Crystal  Symmetry  System  Theory  Remark  Result
amorphous HfO2 surface with an OH density of 6.7 nm⁻²  -  MoCl5 adsorbed on a full inhibitor layer of ethanol (bound by EtOH + OH* → C2H5O* + H2O; 5.9 per nm²), less one molecule per cell,, 1.19 nm² supercell  transition-state theory on r2SCAN+rVV10  not checked against measurements; its electronic state is in doubt; one patch of a glass that a learned potential made; the adsorbed precursor has a lower state, perhaps behind a barrier; with estimated vibrations  molecular desorption activation energy from the local Arrhenius slope at 400 °C 0.55 eV; log10 of the attempt frequency for molecular desorption in s⁻¹ at 400 °C 16.5; log10(k_des/s⁻¹) for molecular desorption at 250 °C 11.2; log10(k_des/s⁻¹) for molecular desorption at 400 °C 12.4; log10(k_des/s⁻¹) for molecular desorption at 550 °C 13.2
a-InGaZnO4  -  O atom (bonded to 3 Ga; 2.43 Å from the defect) at interstitial H (charge -1; as a hydroxyl; nearest metals In at 2.5 Å, Ga at 2.6 Å, Ga at 2.7 Å, In at 2.8 Å and Ga at 2.9 Å)  DFT (r2SCAN)  such values missed their lab check; a learned potential made the glass; metals trap two of the electrons, and in HSE06 such forms are almost never as stable as charge +1  electric quadrupole coupling constant C_Q of the O-17 nucleus 4.89 MHz; ηQ 0.25
gas-phase reaction FeI → Fe + I  -  -  a collision-limit estimate on r2SCAN-D4//PBE0-D3(BJ)  not checked against measurements; a ground state's spin is unsure  upper limit of log10 k∞ (k∞ in s⁻¹) at 200 °C -12.5; upper limit of log10 k∞ (k∞ in s⁻¹) at 300 °C -7.8; upper limit of log10 k∞ (k∞ in s⁻¹) at 400 °C -4.5
Mo(C2H5)F4···Zn(C2H5)F product complex formed by gas-phase ligand exchange between MoF5 and Zn(C2H5)2  -  multiplicity = 2  ωB97M-V//ωB97X-D3(BJ)  not checked against measurements  H − H(separated reactants) at 298 K -160.3 kJ/mol
aqueous equilibrium [Ta(O2)(OH)4(H2O)]⁻ + H2O2 ⇌ [Ta(O2)2(OH)2(H2O)]⁻ + 2 H2O  -  ligand, in any protonation state: peroxide  ωB97M-V/SMD//B3LYP-D4 with 12 explicit outer waters plus a DLPNO-CCSD(T) correction found without them  not checked against measurements, and ωB97M-V/SMD's mean absolute error on binding constants is 1.8 log units  log_10 K (25 °C) 8.3
gas-phase negative-ion formation process TiI + e⁻ → I + Ti⁻  -  -  CCSD(T)//ωB97X-D3(BJ)  not checked against measurements; includes a large, rough spin-orbit shift  thermodynamic threshold energy at 0 K 2.86 eV
loss of NH2 from RhCl2(NH2) to give RhCl2 in the gas phase  -  -  CCSD(T)//ωB97X-D3(BJ)  not checked against measurements; some of this molecule's thresholds have a large triples correction; a ground state's spin is unsure  bond dissociation energy at 0 K 2.32 eV
CCH2CH2C/Ru(0001)  -  -  r2SCAN+rVV10//rev-vdW-DF2  the same calculation in rev-vdW-DF2 missed its lab check  reaction energy of formation from gaseous CH4 and gaseous H2 3.13 eV
Hf(OEt)4 adsorbed on amorphous Si3N4 with 4.3 NH2 and 4.3 NH per nm²  -  not dissociated, surface concentration 0.43E14 cm-2  ωB97M-V//r2SCAN+rVV10  not checked against measurements; one small patch, and a learned potential made the glass; counts from the monomer, though the vapour can be largely dimers; the surface is metastable, as it has a lower form  adsorption energy, defined as E(adsorbate/surface) − E(surface) − E(free adsorbate) -2.36 eV
a-Al2O3 on monolayer MoS2  -  mean line of the regular S atoms inside the monolayer MoS2 in a stack  r2SCAN ΔSCF on HSE06+D3(BJ) geometries  one small model of the interface  core-level S 2p3/2 binding energy (from the valence band maximum of monolayer MoS2, calibrated to one measured line) 161.00 eV
Si(100)-(2×1) with coadsorbed OH and H (one pair per dimer, all OH along one edge of the dimer row)  -  band of the umbrella of CH3 bonded to C (mixed with the wag of CH2 bonded to C and N; 3 modes per cell) at the reacting site after the step O-H* + Hf(NEtMe)4 → O-Hf(NEtMe)3* + HNEtMe, cell area 1.2 nm²  rev-vdW-DF2  the product may have lower forms  intensity-weighted mean harmonic frequency 1349 cm⁻¹
splitting of surface-bound CH3OH into surface-bound CH2OH and one H adatom on Mo(110) with C6H5C2H5 preadsorbed at an areal density of 1.7 nm⁻²  -  1.75 nm² cell, PhEt: ethylbenzene  RPBE//rev-vdW-DF2  the search may have missed a lower arrangement of the layer; the reactant is unbound in this method, so this means little  forward barrier Ea,fwd, referenced to the adsorbed reactant 0.87 eV
amorphous indium gallium zinc oxide with an atomic ratio of In:Ga:Zn = 5:1:3  -  Zn atom (neighbours O at 1.88, 1.90 and 1.90 Å; nearest metal Zn at 2.90 Å; 2.54 Å from the defect) at an O vacancy (charge +2; the missing O was bonded to 2 In and 2 Zn; nearest metals In at 2.4 Å, Zn at 2.5 Å, Zn at 2.5 Å, In at 2.7 Å and Zn at 3.0 Å)  r2SCAN ΔSCF  not checked against measurements; a learned potential made the glass; without the cell's charged background, about 0.2 eV higher per unit of positive charge  ΔEB(Zn 2p) with respect to the pristine-film Zn average 0.83 eV
zinc-blende CdS  F-43m  Ta on Cd's site, with the pure elements as reservoirs  r2SCAN with HSE06 band edges  an unsure finite-size correction; not checked against measurements  defect formation energy with EF halfway between the VBM and CBM 0.29 eV; q minimizing the formation energy E_f(q) at EF = Eg/2 above the VBM 3 e
heavily silicon-doped GaN (P63mc, 6.25% of the gallium replaced, 2.7×10²¹ dopant atoms/cm³)  -  neutral dopants in a periodic supercell, undoped r2SCAN lattice parameters, without SOC  LAK on r2SCAN geometries  not checked against measurements  valence-band shift ΔEv relative to the undoped crystal, aligned at the host cores -0.073 eV; Bloch spectral weight of the VB edge 83 %; fraction of the valence band edge state on silicon 0.2 %; change in CBM energy due to doping, with the host atom cores as reference -0.175 eV; conduction-band-edge spectral weight after doping 97 %; Si contribution to the conduction band minimum 2.9 %
reaction Ir(acac)(CO)2(g) + 1/2 chd(g) → Ir(s) + Hacac(g) + 1/2 C6H6(g) + 2 CO(g)  -  Hacac: acetylacetone (enol), acac: acetylacetonate, chd: 1,3-cyclohexadiene  ωB97M(2) with measured sublimation enthalpies  the same calculation in ωB97M-V missed its lab check  reaction enthalpy at 298 K 1.10 eV